Calculated properties

Calculations on an O atom (bonded to 2 In, 1 Ga and 1 Zn; 3.68 Å from the defect) at an O vacancy (charge 0; the missing O was bonded to 1 In, 1 Ga and 2 Zn; nearest metals Ga at 1.6 Å, Zn at 1.9 Å, Zn at 2.5 Å, In at 2.5 Å and Ga at 3.5 Å) in a-InGaZnO4 (cooling rate 3 K/ps) with LAK on r2SCAN geometries (remark: such values missed their lab check; a learned potential made the glass) yield a ¹⁷O NMR quadrupolar coupling parameter C_Q of -2.93 MHz.